hcp Fe, -0.75% biaxial strain in the (11-20) plane by PBEsol+DMFT => largest lasting moment of a d shell in the paramagnet 0.329 μB, largest instantaneous moment of a d shell 1.846 μB, mass enhancement of the quasiparticles 1.534
ScTiZn (P4/nmm, no. 129) by PBEsol+DMFT => largest lasting moment of a d shell in the paramagnet 0.123 μB, largest instantaneous moment of a d shell 1.697 μB, mass enhancement of the quasiparticles 1.062
PbMnF₆ (R3̄, no. 148) by PBEsol+DMFT => largest lasting moment of a d shell in the paramagnet 2.969 μB, largest instantaneous moment of a d shell 3.118 μB
KRh₂P₂ (I4/mmm, no. 139) by PBEsol+DMFT => largest lasting moment of a d shell in the paramagnet 0.043 μB, largest instantaneous moment of a d shell 1.216 μB, mass enhancement of the quasiparticles 1.052